Calculated properties

Q: What does a dielectric-dependent hybrid + SOC give for the β-Ga2O3/β-Al1.25In0.25Ga0.5O3 interface, (001) orientation, at the in-plane lattice constant of β-Al1.25In0.25Ga0.5O3 (remark: this method failed a lab check: barrier for holes)?
A: The valence-band offset (β-Ga2O3 minus β-Al1.25In0.25Ga0.5O3) is 0.197 eV.